At the r2SCAN+rVV10 level, trigonal KLiHfCl6 (P-31c, #163) shows a Bader volume averaged over K sites of 21.6 Å^3, a Bader volume averaged over Li sites of 3.6 Å^3, a Bader volume averaged over Hf sites of 11.4 Å^3 and a Bader volume averaged over Cl sites of 33.6 Å^3. At the r2SCAN+rVV10 level, Hg2GaCl (P21/m) shows an unsigned quadrupole coupling constant (QCC) of Cl of 3.31 MHz and a highest zero-field quadrupole resonance frequency of the Cl nuclei of 1.66 MHz. According to DFT (r2SCAN), tetragonal Sc3MgZn4 (I4/mmm, #139) has a first-neighbor distance r(Mg–Zn) of 2.83 Å and a first-neighbor distance r(Sc–Zn) of 2.83 Å. At the DFT (r2SCAN) level, cubic Ba4Bi3MgO12 (Im-3m, #229) shows a first-neighbor distance r(Bi–O) of 2.10 Å, a first-neighbor distance r(Mg–O) of 2.15 Å and a first-neighbor distance r(Ba–O) of 3.01 Å. At the DFT (r2SCAN) level, 119Sn Mössbauer spectroscopy of monoclinic ZnIn8Sn2 (C2/m, #12) shows a Sn isomer shift δ (vs. CaSnO3 or SnO2) of 2.74 mm/s, a quadrupolar splitting for Sn of -0.50 mm/s, an electric field gradient Vzz at Sn of 5.57 ×10²¹ V/m² and an EFG asymmetry parameter η at the Sn site of 0.71. At the DFT (r2SCAN) level, orthorhombic Sc2Ir (Pnma, #62) shows a plasma frequency ωp of 2.26 eV, a r.m.s. Fermi speed of 1.74 ×10⁵ m/s, a resistivity–mean free path product (ρλ) of 18.2 ×10⁻¹⁶ Ω m², a lowest plasma frequency ωp of 2.09 eV, a Drude plasma energy (maximum over directions) of 2.47 eV and a ρλ along the most favorable axis of 16.0 ×10⁻¹⁶ Ω m². At the DFT (r2SCAN) level, tetragonal Ni6GaGe (P4/mmm, #123) shows a n(Ni 3d) per atom summed over filled states of 8.8, a band center ε_3d − EF of occupied Ni states of -2.02 eV, a n(Ga 4s) per atom summed over filled states of 1.3, a band center ε_4s − EF of occupied Ga states of -7.44 eV, a n(Ga 4p) per atom summed over filled states of 2.5 and a band center ε_4p − EF of occupied Ga states of -4.38 eV. According to DFT (r2SCAN), rhombohedral Rh3Zn4 (R-3, #148) has a n(Rh 4d) per atom summed over filled states of 8.8, a band center ε_4d − EF of occupied Rh states of -2.02 eV, a n(Zn 3d) per atom summed over filled states of 10 and a band center ε_3d − EF of occupied Zn states of -6.96 eV. At the r2SCAN+rVV10 level, Mg5Bi2 (C2/c) shows a Re(ε) at 633 nm of -6.8 and an absorptive part ε2 of the complex permittivity for 633 nm light of 28. At the r2SCAN+rVV10 level, orthorhombic MgSb3 (Cmcm, #63) shows an average Bader charge of Mg of 1.55 e and an average Bader charge of Sb of -0.52 e. At the DFT (r2SCAN) level, trigonal ordered Hf0.5Zr0.5ZnGa (P-3m1, #164) shows an electronic DOS at the Fermi energy of 0.33 per eV per atom. According to r2SCAN shifted to the HSE06 gap, rhombohedral CaPd(CO3)2 (R-3, #148) has a long-wavelength index of refraction of 1.83, an electronic contribution to the dielectric constant of 3.36, an index of refraction at 589 nm of 1.88, a birefringence in the long-wavelength limit of 0.234, a birefringence value (Δn) at λ = 589 nm of 0.259 and an Abbe value of 21. According to DFT (r2SCAN), orthorhombic Pd6Cu2Al (Fmmm, #69) has a n(Pd 4d) per atom summed over filled states of 9.4, a band center ε_4d − EF of occupied Pd states of -2.63 eV, a n(Cu 3d) per atom summed over filled states of 9.7, a band center ε_3d − EF of occupied Cu states of -2.20 eV, a n(Al 3p) per atom summed over filled states of 2.0 and a band center ε_3p − EF of occupied Al states of -4.08 eV. According to DFT (r2SCAN), orthorhombic ordered ScSb0.75P0.25 (Cmmm, #65) has an elastic stiffness constant C44 of 34.1 GPa, an elastic stiffness constant C55 of 71.1 GPa and an elastic stiffness constant C66 of 33.4 GPa. According to r2SCAN+U, monoclinic Co(VO)2(PO4)2 (P21/c, #14) has a compression modulus of 95 GPa. At the DFT (r2SCAN) level, orthorhombic DyGa (Cmcm, #63) shows a reflectivity (450 nm) of 37 %, a reflectivity (550 nm) of 44 %, a reflectivity (633 nm) of 46 % and a reflectivity (650 nm) of 47 %. According to r2SCAN + SOC, Rb2PdI2Cl2 (Pmm2) has a SOC-induced valence-band spin splitting of 0.00 meV, a k-linear spin-splitting coefficient of the valence band of 0.08 eV Å and a spin-splitting energy ΔE (CB) of 0.00 meV. According to r2SCAN+U+rVV10, monoclinic Mn3IBr7 (Cm, #8) has a n(Mn 3d) per atom summed over filled states of 5.2, a band center ε_3d − EF of occupied Mn states of -3.86 eV, a n(I 5p) per atom summed over filled states of 5.3, a band center ε_5p − EF of occupied I states of -1.97 eV, a n(Br 4p) per atom summed over filled states of 5.4 and a band center ε_4p − EF of occupied Br states of -2.21 eV. At the r2SCAN+rVV10 level, trigonal ordered Rb0.5K0.5ZnSb (P-3m1, #164) shows a Pugh's ratio B/G of 1.39, a vl of 3.67 km/s, a shear wave velocity of 2.22 km/s, an average sound velocity of 2.46 km/s, a Debye temperature θD of 231 K and a lower limit of lattice thermal conductivity of 0.45 W/(m·K). At the r2SCAN+rVV10 level, orthorhombic Ca6RhPt (Amm2, #38) (remark: metallic, and in good metals electrons carry most of the heat) shows a Pugh's ratio B/G of 1.80, a vl of 3.72 km/s, a shear wave velocity of 2.10 km/s, an average sound velocity of 2.34 km/s, a Debye temperature θD of 225 K and a lower limit of lattice thermal conductivity of 0.46 W/(m·K). According to DFT (r2SCAN), Y4GeSiS2 (I-4m2) has a band center ε_3p − EF of occupied Si states of -1.39 eV, a n(S 3p) per atom summed over filled states of 4.7 and a band center ε_3p − EF of occupied S states of -4.30 eV. At the DFT (r2SCAN) level, monoclinic Ti6CoPd5 (C2/m, #12) shows a plasma frequency ωp of 2.21 eV, a r.m.s. Fermi speed of 1.76 ×10⁵ m/s, a resistivity–mean free path product (ρλ) of 19.7 ×10⁻¹⁶ Ω m², a lowest plasma frequency ωp of 1.57 eV, a Drude plasma energy (maximum over directions) of 2.72 eV and a ρλ along the most favorable axis of 13.7 ×10⁻¹⁶ Ω m². According to r2SCAN+rVV10, K3Sc3HfTe8 (R-3m) has a V/N of 33.4 Å³/atom. According to r2SCAN+rVV10, triclinic C13H12AgN3O3 (P-1, #2) has an average Bader charge of Ag of 0.65 e, an average Bader charge of C of 0.43 e, an average Bader charge of O of -1.26 e, an average Bader charge of N of -1.32 e and an average Bader charge of H of 0.12 e. According to DFT (r2SCAN), tetragonal Cs2RhF6 (I4/mmm, #139) has a V/N of 20.3 Å³/atom. At the r2SCAN+rVV10 shifted to the HSE06 gap level, triclinic TlAg2SnBr8 (P-1, #2) shows a long-wavelength index of refraction of 3.25, an electronic contribution to the dielectric constant of 10.6, an index of refraction at 589 nm of 1.99, a birefringence in the long-wavelength limit of 2.156, a birefringence value (Δn) at λ = 589 nm of 1.341 and a lowest photon energy with direct absorption coefficient α_dir ≥ 1 μm⁻¹ of 0.64 eV. At the DFT (r2SCAN) level, hexagonal TmMn6Sn6 (P6/mmm, #191) shows a n(Tm 5d) per atom summed over filled states of 2.3, a band center ε_5d − EF of occupied Tm states of -2.65 eV, a n(Mn 3d) per atom summed over filled states of 5.7, a band center ε_3d − EF of occupied Mn states of -2.76 eV, a n(Sn 5s) per atom summed over filled states of 1.5 and a band center ε_5s − EF of occupied Sn states of -7.71 eV. At the DFT (r2SCAN) level, hexagonal Zr5Pb3O (P63/mcm, #193) shows a n(Zr 4d) per atom summed over filled states of 3.0, a band center ε_4d − EF of occupied Zr states of -2.01 eV, a n(Pb 6s) per atom summed over filled states of 1.4, a band center ε_6s − EF of occupied Pb states of -9.53 eV, a n(Pb 6p) per atom summed over filled states of 2.9 and a band center ε_6p − EF of occupied Pb states of -2.89 eV. According to DFT (r2SCAN), triclinic Ba2Cu2F7 (P-1, #2) has an elastic stiffness constant C45 of -5.5 GPa, an elastic stiffness constant C46 of 1.4 GPa and an elastic stiffness constant C56 of 3.2 GPa. At the DFT (r2SCAN) level, cubic Rb2LiPuF6 (Fm-3m, #225) shows a magnetic polarization J of 0.35 T. According to DFT (r2SCAN), LuCoIr2B2 (Cmmm) has an optical absorption per unit volume of a small spherical particle in water between 400 and 700 nm of 14 μm²/μm³ and an optical absorption per unit volume of a small spherical particle in water between 700 and 1350 nm of 4.5 μm²/μm³. According to DFT (r2SCAN), Fe3RhIr6 (P21/m) has a n(Fe 3d) per atom summed over filled states of 6.5, a band center ε_3d − EF of occupied Fe states of -3.54 eV, a n(Rh 4d) per atom summed over filled states of 8.2, a band center ε_4d − EF of occupied Rh states of -3.30 eV, a n(Ir 5d) per atom summed over filled states of 7.9 and a band center ε_5d − EF of occupied Ir states of -3.57 eV.